Calculated properties

PET-OMat-S (machine-learned potential) predicts that TaWRe2P4 (Fmm2) has a lowest optical-branch frequency at the BZ center (negative for an imaginary mode) of 71.32 1/cm.
mBEEF gives SrCa4CdSe6 (C2/m) (-2.4% biaxial strain parallel to (010)) a volume per atom of 26.3 Å3/atom.
BEEF-vdW gives Mg2CuGaSe4 (I-42m) a calculated smallest direct gap of 0.937 eV.
r2SCAN predicts that Ta4WMoCu2 (Amm2) has a volume per atom of 15.9 Å3/atom.
LDA predicts that Al2NP (R3m) (-4.5% biaxial strain parallel to (0001)) has a volume per atom of 13.7 Å3/atom.
LDA gives CaVO3 (Cmcm) a ΔHf of -2.94 eV per atom.
PBEsol gives VPt (P21/m) (remark: doubtful: it relaxed to a cell whose proportions differ from the given one's by over 8%) a calculated band gap of 0.00 eV.
r2SCAN predicts that Gd2BiO2 (I4/mmm) (+1% biaxial strain in the (001) plane) has a net spin moment of 2.80 μB per atom.
PBEsol gives ScNaTe2 (R3m) (remark: doubtful) a static εr of 16.6.
r2SCAN+SOC gives Sc2PbGe (Pm) a volume per atom of 22.1 Å3/atom.
r2SCAN gives HgZn2SeTe2 (P2) a density of electronic states g(E) within roughly 0.4 eV on either side of the Fermi level of 0.037 states/eV per atom and a highest Γ-point phonon frequency of the simulation cell of 197.8 1/cm.
PBEsol predicts that Sn2Pt2S7Te (Cm) (remark: doubtful) has an orientationally averaged electronic relative permittivity εr,∞ of 10.23 and a static refractive index n(0) averaged over directions of 3.199.